Calculated properties

| Compound | System | Functional | Remark | Nuclear quadrupole coupling constant C_Q of ⁶⁷Zn [MHz] | EFG asymmetry parameter η |
|---|---|---|---|---|---|
| amorphous InGaZnO4 with a low mass density of 5.53 g cm⁻³ | Zn atom (bonded to 4 O; 3.77 Å from the defect) at interstitial H (charge -1; as H on metal; nearest metals Ga at 1.6 Å, Zn at 2.0 Å, Ga at 2.6 Å, Zn at 3.1 Å and In at 3.2 Å) | r²SCAN | such values missed their lab check; a learned potential made the glass; usually not the lowest form at this charge | 14.0 | 0.52 |